DFT results

Compound & System & Theory & Remark & Equilibrium defect charge at EF − EV = 0, referenced to the 4H-SiC valence band [e] & q at EF = E_CBM (4H-SiC) [e] \\
\hline
H interstitial near the SiO2/4H-SiC(11-20) interface & 0.1 Å into the amorphous SiO2 from interface 1, bonded to 1 C at charge +1, bonded to 2 Si at charge -1 & TASK & one site in one model; shallow levels aren't counted; its depth differs with its charge & 1 & -1 \\